1. Sc2Bi2S3 (space group No. 166): PBE+D3(BJ) DOS within ~0.2 eV of EF 0.851 states/eV per atom
2. Sc3AlO6 (space group No. 146), fixed In3AlO6 cell: DFT-LDA computed minimum direct band gap 4.063 eV